{"formula": "Pt7Ga2Sn", "sg": "I4/mmm", "xc": "DFT-r2SCAN", "unscreened plasma energy of free electrons [eV]": 3.47, "least unscreened plasma energy over polarisations [eV]": 2.83, "lowest plasmon [eV]": 21.33, "plasmonic quality −ε1/ε2 at 633 nm": 0.18, "sunlight absorbed by an opaque piece [%]": 37, "daylight through a 10 nm film [%]": 18}
{"formula": "Hf3NiRhAuAl3", "sg": "P-6", "xc": "DFT-r2SCAN", "unscreened plasma energy of free electrons [eV]": 3.16, "least unscreened plasma energy over polarisations [eV]": 0.77, "lowest plasmon [eV]": 16.51, "sunlight absorbed by an opaque piece [%]": 43, "daylight through a 10 nm film [%]": 19, "width of hyperbolic range [eV]": 0.35}
{"formula": "BaIn3Sn", "sg": "Cmcm", "xc": "DFT-r2SCAN", "unscreened plasma energy of free electrons [eV]": 4.40, "least unscreened plasma energy over polarisations [eV]": 2.00, "lowest plasmon [eV]": 10.65, "plasmonic quality −ε1/ε2 at 633 nm": 0.01, "sunlight absorbed by an opaque piece [%]": 37, "daylight through a 10 nm film [%]": 16}
{"formula": "ZrTiIr", "sg": "Pnma", "xc": "DFT-r2SCAN", "unscreened plasma energy of free electrons [eV]": 2.90, "least unscreened plasma energy over polarisations [eV]": 2.82, "lowest plasmon [eV]": 14.82, "sunlight absorbed by an opaque piece [%]": 46, "daylight through a 10 nm film [%]": 24, "width of hyperbolic range [eV]": 0.00}
{"formula": "HoCo3Cu2", "sg": "P6/mmm", "xc": "DFT-r2SCAN", "unscreened plasma energy of free electrons [eV]": 3.42, "least unscreened plasma energy over polarisations [eV]": 3.34, "lowest plasmon [eV]": 10.85, "plasmonic quality −ε1/ε2 at 633 nm": 0.06, "sunlight absorbed by an opaque piece [%]": 40, "daylight through a 10 nm film [%]": 21}
{"formula": "Y2PdAg", "sg": "P4/mmm", "xc": "DFT-r2SCAN", "unscreened plasma energy of free electrons [eV]": 5.77, "least unscreened plasma energy over polarisations [eV]": 5.68, "lowest plasmon [eV]": 11.33, "plasmonic quality −ε1/ε2 at 633 nm": 0.41, "sunlight absorbed by an opaque piece [%]": 39, "daylight through a 10 nm film [%]": 51}
{"formula": "Ni6GaAl5", "sg": "Cmmm", "xc": "DFT-r2SCAN", "unscreened plasma energy of free electrons [eV]": 6.94, "least unscreened plasma energy over polarisations [eV]": 6.85, "lowest plasmon [eV]": 18.06, "sunlight absorbed by an opaque piece [%]": 38, "daylight through a 10 nm film [%]": 43, "width of hyperbolic range [eV]": 0.00}
{"formula": "Mg4Zn3", "sg": "I4/mmm", "xc": "DFT-r2SCAN", "unscreened plasma energy of free electrons [eV]": 8.06, "least unscreened plasma energy over polarisations [eV]": 7.73, "lowest plasmon [eV]": 11.48, "plasmonic quality −ε1/ε2 at 633 nm": 2.0, "sunlight absorbed by an opaque piece [%]": 13, "daylight through a 10 nm film [%]": 16}
{"formula": "Ti2Pd6Cu", "sg": "Fmmm", "xc": "DFT-r2SCAN", "unscreened plasma energy of free electrons [eV]": 3.18, "least unscreened plasma energy over polarisations [eV]": 2.61, "lowest plasmon [eV]": 9.20, "sunlight absorbed by an opaque piece [%]": 40, "daylight through a 10 nm film [%]": 16, "width of hyperbolic range [eV]": 0.00}
{"formula": "Hf4Ni3Al16", "sg": "P4/mmm", "xc": "DFT-r2SCAN", "unscreened plasma energy of free electrons [eV]": 3.82, "least unscreened plasma energy over polarisations [eV]": 3.19, "lowest plasmon [eV]": 16.56, "plasmonic quality −ε1/ε2 at 633 nm": 0.02, "sunlight absorbed by an opaque piece [%]": 39, "daylight through a 10 nm film [%]": 21}
{"formula": "Ti3Ta3Sb2", "sg": "R32", "xc": "DFT-r2SCAN", "unscreened plasma energy of free electrons [eV]": 3.53, "lowest plasmon [eV]": 19.31, "sunlight absorbed by an opaque piece [%]": 43, "daylight through a 10 nm film [%]": 19, "width of hyperbolic range [eV]": 0.00, "mean interband ε2 from 800 to 2500 nm": 34}
{"formula": "Y5TaRu6", "sg": "Immm", "xc": "DFT-r2SCAN", "unscreened plasma energy of free electrons [eV]": 5.41, "least unscreened plasma energy over polarisations [eV]": 5.15, "lowest plasmon [eV]": 11.92, "sunlight absorbed by an opaque piece [%]": 44, "daylight through a 10 nm film [%]": 31, "width of hyperbolic range [eV]": 0.00}
{"formula": "ZrMn2Ge2", "sg": "I4/mmm", "xc": "DFT-r2SCAN", "unscreened plasma energy of free electrons [eV]": 4.02, "least unscreened plasma energy over polarisations [eV]": 3.73, "lowest plasmon [eV]": 17.68, "sunlight absorbed by an opaque piece [%]": 46, "daylight through a 10 nm film [%]": 26, "width of hyperbolic range [eV]": 0.00}
{"formula": "CaYZnAl", "sg": "P4mm", "xc": "DFT-r2SCAN", "unscreened plasma energy of free electrons [eV]": 3.97, "least unscreened plasma energy over polarisations [eV]": 3.67, "lowest plasmon [eV]": 12.50, "sunlight absorbed by an opaque piece [%]": 43, "daylight through a 10 nm film [%]": 23, "width of hyperbolic range [eV]": 0.00}
{"formula": "MgRhCuZn", "sg": "F-43m", "xc": "DFT-r2SCAN", "unscreened plasma energy of free electrons [eV]": 6.78, "lowest plasmon [eV]": 13.40, "plasmonic quality −ε1/ε2 at 633 nm": 0.73, "sunlight absorbed by an opaque piece [%]": 32, "daylight through a 10 nm film [%]": 38, "mean interband ε2 from 800 to 2500 nm": 19}
{"formula": "Sc2Rh5CuB2", "sg": "P4/mbm", "xc": "DFT-r2SCAN", "unscreened plasma energy of free electrons [eV]": 3.28, "least unscreened plasma energy over polarisations [eV]": 2.46, "sunlight absorbed by an opaque piece [%]": 44, "daylight through a 10 nm film [%]": 21, "mean interband ε2 from 800 to 2500 nm": 28}
{"formula": "Sr3Pt4In2", "sg": "C2/m", "xc": "DFT-r2SCAN", "unscreened plasma energy of free electrons [eV]": 3.91, "least unscreened plasma energy over polarisations [eV]": 2.27, "lowest plasmon [eV]": 10.95, "plasmonic quality −ε1/ε2 at 633 nm": 0.53, "sunlight absorbed by an opaque piece [%]": 42, "daylight through a 10 nm film [%]": 45}
{"formula": "Sc2Ga3Sn3", "sg": "Pmmm", "xc": "DFT-r2SCAN", "unscreened plasma energy of free electrons [eV]": 6.05, "least unscreened plasma energy over polarisations [eV]": 5.08, "lowest plasmon [eV]": 14.14, "plasmonic quality −ε1/ε2 at 633 nm": 0.62, "sunlight absorbed by an opaque piece [%]": 27, "daylight through a 10 nm film [%]": 16}
{"formula": "Ir2Si3", "sg": "P6_3/mmc", "xc": "DFT-r2SCAN", "unscreened plasma energy of free electrons [eV]": 5.83, "least unscreened plasma energy over polarisations [eV]": 4.25, "lowest plasmon [eV]": 22.16, "plasmonic quality −ε1/ε2 at 633 nm": 0.03, "sunlight absorbed by an opaque piece [%]": 43, "daylight through a 10 nm film [%]": 33}
{"formula": "Li7Sn2", "sg": "Cmmm", "xc": "DFT-r2SCAN", "unscreened plasma energy of free electrons [eV]": 2.49, "least unscreened plasma energy over polarisations [eV]": 1.24, "lowest plasmon [eV]": 11.79, "sunlight absorbed by an opaque piece [%]": 52, "daylight through a 10 nm film [%]": 23, "width of hyperbolic range [eV]": 0.38}
{"formula": "Ca2PtCu3Sn4", "sg": "P-4m2", "xc": "DFT-r2SCAN", "unscreened plasma energy of free electrons [eV]": 5.52, "least unscreened plasma energy over polarisations [eV]": 3.96, "lowest plasmon [eV]": 12.38, "plasmonic quality −ε1/ε2 at 633 nm": 0.90, "sunlight absorbed by an opaque piece [%]": 34, "daylight through a 10 nm film [%]": 43}
{"formula": "Cu10Sn3", "sg": "P6_3/m", "xc": "DFT-r2SCAN", "unscreened plasma energy of free electrons [eV]": 6.10, "least unscreened plasma energy over polarisations [eV]": 5.69, "plasmonic quality −ε1/ε2 at 633 nm": 0.78, "sunlight absorbed by an opaque piece [%]": 31, "daylight through a 10 nm film [%]": 25, "mean interband ε2 from 800 to 2500 nm": 28}
{"formula": "NbV2W3", "sg": "C2/m", "xc": "DFT-r2SCAN", "unscreened plasma energy of free electrons [eV]": 5.99, "least unscreened plasma energy over polarisations [eV]": 5.49, "lowest plasmon [eV]": 15.43, "plasmonic quality −ε1/ε2 at 633 nm": 0.06, "sunlight absorbed by an opaque piece [%]": 35, "daylight through a 10 nm film [%]": 18}
{"formula": "Zr12AgIn3", "sg": "P4/mmm", "xc": "DFT-r2SCAN", "unscreened plasma energy of free electrons [eV]": 3.09, "least unscreened plasma energy over polarisations [eV]": 3.00, "lowest plasmon [eV]": 15.75, "plasmonic quality −ε1/ε2 at 633 nm": 0.32, "sunlight absorbed by an opaque piece [%]": 37, "daylight through a 10 nm film [%]": 24}